Simulation summary

When a (130)-oriented surface of TaMnAl in Cmcm is calculated with r2SCAN meta-GGA, the surface energy per unit area is 2.33 J m-2.
When Ti2Zn3Si in P4mm is calculated with r2SCAN meta-GGA, the maximum local moment m_max is 0.56 μB, the magnetisation μ_0M is 0.00 T, the unsigned degree of spin polarisation at E_F is 0.00 % and the E(lowest non-FM order) − E(FM) is -14 meV per magnetic atom.
We ran r2SCAN meta-GGA on LiTi2VN4 in I-4m2 and found that its net magnetization is 0.00 μ_B/atom.
We ran r2SCAN meta-GGA on MgTaN2 in P6_3/mmc and found that its density is 9.37 g cm⁻³, its energy relative to the most stable decomposition products is 68 meV/atom, its E_coh is 6.11 eV/atom and its total DOS at the Fermi energy is 0.22 per eV per atom.
When Y5B2 in P2_1/c is calculated with r2SCAN meta-GGA (remark: the magnetic order is undecided), the net magnetization is 0.00 μ_B/atom.
We ran r2SCAN+rVV10 on Sr2SnWO6 in R-3 and found that its enthalpy of formation is -2.69 eV/atom.
When BaLaV4As4 in P4/mmm (double counting: fixed, bands: pbesol, kelvin: 600) is calculated with PBEsol+DMFT at 600 K with a fixed double counting, paramagnetic, the DMFT gap in the paramagnetic phase is 0.0 eV, the m*/m_band (DMFT) is 1.49, the Sommerfeld parameter γ per f.u. in dynamical mean-field theory (DMFT) is 30.7 mJ/(mol K²), the largest PM-state long-lived site magnetic moment along one axis calculated with DMFT is 0.47 μB and the largest unscreened (instantaneous) local moment along one axis within DMFT is 1.96 μB.
We ran r2SCAN meta-GGA on Mg2BeSi3N6 in Pna21 and found that its net magnetization is 0.00 μ_B/atom.
We ran r2SCAN meta-GGA on V12Fe5B2 in P4/mbm and found that its bulk modulus B_0 is 173 GPa.
We ran r2SCAN+rVV10 on RuWO4N in Cc and found that its atomic volume is 11.2 Å3/atom.
When Mn4IrPd3 in P4mm is calculated with r2SCAN meta-GGA, the enthalpy of formation is -0.36 eV/atom.
We ran r2SCAN+U on LiCuMg3Ni3O8 in C2/m and found that its bulk modulus B_0 is 176 GPa.